First-principles data

## SiH3CH3 on Si-terminated C54 TiSi2(111) with preadsorbed CH3 (10.3 nm⁻²), lateral cell area: 1.36 nm²
rev-vdW-DF2 results
remark: the surface itself rearranges; the layer rearranges into a lower form than its reference; the layer has a lower arrangement that the search missed; may include a further rebuilding of the surface
internal C-H bond length of the adsorbate: 1.10 Å
internal C-Si bond length of the adsorbate: 1.88 Å
longest Si–H bond in the adsorbed species: 1.50 Å